Task: estimate the HSE06 hybrid DFT result for C on O's site next to C on O's site in monoclinic ZrO2 (space group P21/c) (charge -1, spin 1/2, on the O site with 4 Zr at a mean 2.21 Å and the O site with 3 Zr at a mean 2.09 Å, about C1 symmetry, nucleus: Zr with 5 O at 2.04 to 2.51 Å and 2 C at 2.14 to 2.18 Å, 2.18 Å from the atom with the most spin) (remark: hardly checked against measurements for such a metal; this charge is never the stable one; much of the isotropic part may be the PAW potential's error; the isotropic part is numerically unsure by about 3 MHz; the orbital term is left out, and may be large; the isotropic part lacks core polarization).
Answer: isotropic ⁹¹Zr hyperfine coupling a 9.20 MHz